compound  symmetry  case  method  elastic strain energy [meV per atom]  average of the two in-plane principal stresses (tension taken as positive) [GPa]
RhPtCu6  P-6m2  +2% biaxial strain in the (10-10) plane, other dimensions held  SevenNet-l3i5 (machine-learned potential)  10.91  6.553